| crystal | method | remark | result |
|---|---|---|---|
| Sn single atom + V_S(top) in free-standing 1T-ZrS2 monolayer | rev-vdW-DF2 on r²SCAN+rVV10 geometries | not checked against measurements; assumes that the spin changes freely | top-to-bottom penetration barrier (E_b) from the as-landed adsorbed state 3.19 eV; activation energy for passing through the sheet from below, starting from the landing site 2.48 eV |
| one Ni atom on free-standing pristine monolayer 1H-MoS2, at 6% biaxial tension | RPBE on r²SCAN+rVV10 geometries | not checked against measurements | barrier to cross the sheet from its landing position 1.65 eV |
| one Sb atom on free-standing monolayer 1H-WSe2 with two neighbouring empty Se columns | HSE06+rVV10 on r²SCAN+rVV10 geometries | not checked against measurements; leaving the opening costs more | barrier to cross the sheet from its landing position 1.25 eV |
| single magnesium adatom on suspended monolayer MoTe2 (1H polytype) without defects | RPBE on r²SCAN+rVV10 geometries | not checked against measurements | barrier to cross the sheet from its landing position 2.40 eV |
| one Mn atom on free-standing monolayer 1H-WS2 with two neighbouring S vacancies in the upper face | HSE06+rVV10 on r²SCAN+rVV10 geometries | not checked against measurements; assumes that the spin changes freely | top-to-bottom penetration barrier (E_b) from the as-landed adsorbed state 4.92 eV; activation energy for passing through the sheet from below, starting from the landing site 3.26 eV |
| Zn/1H-WS2 free-standing monolayer with a four-S vacancy cluster made of two adjacent empty columns (one Zn atom) | RPBE on r²SCAN+rVV10 geometries | not checked against measurements | barrier to cross the sheet from its landing position 2.28 eV |
| 1T-PtS2 monolayer, free-standing, with adjacent upper-face and lower-face S vacancies at minimum separation and one In atom | r²SCAN+rVV10 | not checked against measurements; the empty opening is metastable | barrier to cross the sheet from its landing position 1.43 eV |
| one Ga atom on unsupported monolayer h-BN with a hole formed by removing one N and its three neighbours, its 6 rim atoms replaced with O | rev-vdW-DF2 on r²SCAN+rVV10 geometries | not checked against measurements | barrier to cross the sheet from its landing position 0.44 eV |
| one Pd atom on free-standing pristine monolayer 1H-MoS2, at 4% biaxial tension | r²SCAN+rVV10 | not checked against measurements; assumes that the spin changes freely | barrier to cross the sheet from its landing position 3.12 eV |
| one Pt atom on free-standing monolayer h-BN with a single B vacancy | rev-vdW-DF2 on r²SCAN+rVV10 geometries | not checked against measurements; leaving the opening costs more | barrier to cross the sheet from its landing position 1.35 eV |
| one Ir atom on a free-standing 1H-MoTe2 sheet with an isolated Mo vacancy | rev-vdW-DF2 on r²SCAN+rVV10 geometries | not checked against measurements; a trap on the path costs more to leave; leaving the opening costs more | barrier to cross the sheet from its landing position 0.49 eV |
| In single atom + V_Se(top) + V_Se(bottom), same column, in free-standing 1H-MoSe2 monolayer | HSE06+rVV10 on r²SCAN+rVV10 geometries | not checked against measurements; the top is a crossing of two electronic states | barrier to cross the sheet from its landing position 2.35 eV |
| one Re atom on free-standing monolayer h-BN with a divacancy | r²SCAN+rVV10 | not checked against measurements; assumes that the spin changes freely; leaving the opening costs more | barrier to cross the sheet from its landing position 0.90 eV |
| 1T-HfS2 monolayer, free-standing, with adjacent upper-face and lower-face S vacancies at minimum separation and one Cu atom | r²SCAN+rVV10 | not checked against measurements | barrier to cross the sheet from its landing position 1.01 eV |
| single aluminum adatom on suspended monolayer MoSe2 (1H polytype) without defects | r²SCAN+rVV10 | not checked against measurements | barrier to cross the sheet from its landing position 1.98 eV |
| one Ca atom on free-standing graphene with a N-substituted C monovacancy (3 N atoms replacing the rim atoms) | HSE06+rVV10 on r²SCAN+rVV10 geometries | not checked against measurements | barrier to cross the sheet from its landing position 5.71 eV |